Simulation summary

SrSn3Ti4O12 [Amm2], -1.5% uniaxial strain along [010] by DFT-PBEsol (remark: doubtful) → m_e* 1.16 m_0
InAl3BP5 [R3m] by DFT-r2SCAN → m_e* 0.19 m_0
Cd2HgZnS4 [Pm], +1.5% biaxial strain in the (001) plane by DFT-r2SCAN → m_e* 0.13 m_0
α-cadmium diphosphide by optB88-vdW → m_e* 0.53 m_0
Br4 Nb1 O1 Tl1 [No. 5], (010) plane strained biaxially by +1.6% by DFT (LDA) → m_e* 0.75 m_0
lithium oxide (Li2O) [No. 62], ε_[001] = +1.5%, uniaxial by mBJ (remark: doubtful: the differences between the cells may be largely numerical noise or rounding) → m_e* 0.79 m_0
C16H10ZnN4O2 [No. 2], 1 GPa by HSE06+D3(BJ) (remark: doubtful: the cell isn't fully relaxed) → m_e* 6.05 m_0
C9H6FNO3Se [No. 2] by r²SCAN+D3(BJ)-ATM (remark: doubtful) → m_e* 3.11 m_0
C3H20N4Te10 [No. 42] by HSE06+D3 → m_e* 0.85 m_0
SrLu2HfO6 [R-3], +1% biaxial strain in the (0001) plane by DFT-PBEsol → m_e* 0.43 m_0
As3 P1 Ru2 [No. 6] by GLLB-SC → m_e* 0.65 m_0
Ba1 Li2 Sb2 Sr1 [No. 164] by DFT-r2SCAN → m_e* 0.40 m_0
C7H9NO2S [P1], +0.75% biaxial strain in the (100) plane by rVV10 (remark: doubtful: the cell isn't fully relaxed) → m_e* 2.38 m_0
C2H4O2SSe [No. 7], 6 GPa by DFT (LDA) → m_e* 0.78 m_0
SrSiTaVO8 [P3] by DFT-r2SCAN → m_e* 4.32 m_0
CFN [Imm2] by HSE06+D3 → m_e* 0.77 m_0